DFT results

Task: estimate the r2SCAN+rVV10 with HSE06 band edges result for substitutional vanadium on the Sb site in stibnite antimony sulfide (space group Pnma) (4c Wyckoff site, 5 S neighbors, mean distance 2.70 Å) (remark: such peaks were too low in GaN; this method missed its lab check on levels).
Answer: emission peak energy for radiative electron capture in charge state +1 0.54 eV

Task: estimate the HSE06 result for interstitial O near the interface of amorphous HfO2 on amorphous SiO2 (4.0 Å into the amorphous SiO2 from interface 1, bonded to 2 O at charge +2, bonded to 3 Hf at charge -2, Fermi level at the VBM of amorphous HfO2, against O2 molecules) (remark: one site in one model; the defect moves or rebonds away from this site; not converged with the cell's size; its depth differs with its charge; not checked against measurements).
Answer: formation energy (q = -2) 4.61 eV

Task: estimate the ωB97M-V/SMD//B3LYP-D4 result for Si(CH3)2(OH)–OSi(OH)3 + F⁻(aq) (Si–O cleavage, low-k OSG cluster model) (3 additional explicit water molecules, 1 M etchant, associative mechanism) (remark: this method missed its lab check).
Answer: electronic energy of the reactant complex relative to the isolated reactants -76.1 kJ/mol, electronic energy of the adduct intermediate relative to the separated reactants -31.8 kJ/mol, relative electronic energy of TS2 (Si-O scission, separated reactants as zero) -16.2 kJ/mol and relative electronic energy of the product complex (separated reactants set to zero) -44.7 kJ/mol

Q: What does r2SCAN on r2SCAN+rVV10 geometries give for a surface O atom (bonded to 3 Ru, and to Si of the adsorbate; 0.1 Å above the adsorbate-free surface's top heavy atom) beside intact adsorbed SiBr4 on Ru(0001)-(2×2) with 0.25 ML of O in hcp sites (θ = 0.99 nm⁻²) (remark: at best metastable, as a reacted form is lower)?
A: The O Bader charge (ground state) is -1.33 e and the O Bader charge (core-hole state, incl. hole charge) is -0.89 e.

Task: estimate the LC-ωPBE-D3(BJ)/SMD//B3LYP-D4 result for the aqueous cleavage of the Si-Si bond of SiH2(SiH3)-SiH3 (a cluster model of silicon) by OH⁻ (6 further explicit waters, etchant at 1 mol/L, associative path) (remark: this method missed its lab check).
Answer: ΔG_PC relative to isolated reactants (T = 25 °C) -60.1 kJ/mol

Task: estimate the HISS result for interstitial O in amorphous In2O3 (at a site where it rests at charge 0 as a peroxide ion, with O bonded to In at 2.21 Å, In at 2.42 Å, and O bonded to In at 2.25 Å, In at 2.32 Å, In at 2.56 Å) (remark: a learned potential made the glass; not checked against measurements, and a related check on crystals missed; a single hole may be bound too weakly; one site in one model).
Answer: effective U of the defect -0.33 eV

Q: What does DD-PBE0 on HSE06 geometries give for Rh in an interstitial position in monoclinic hafnia (charge 0, spin 1/2, about C1 symmetry, nucleus: Hf with 7 O at 2.13 to 2.26 Å and 1 Rh at 2.46 Å, 2.46 Å from the atom with the most spin) (remark: this charge is never the stable one)?
A: The spin density integrated over the atom's Voronoi cell is -0.021 electrons.

Q: What does r2SCAN on HSE06 geometries give for B on C's site next to O on C's site in C (space group Fd-3m) (charge -2, spin 1/2, about C1 symmetry, nucleus: C with 3 C at 1.47 to 1.49 Å, with the most spin) (remark: in a test radical the isotropic part was over 25% off the all-electron value)?
A: The A_iso(¹³C) is 223 MHz and the anisotropic ¹³C HFC A_aniso (A∥ = A_iso + 2A_aniso) is 70.3 MHz.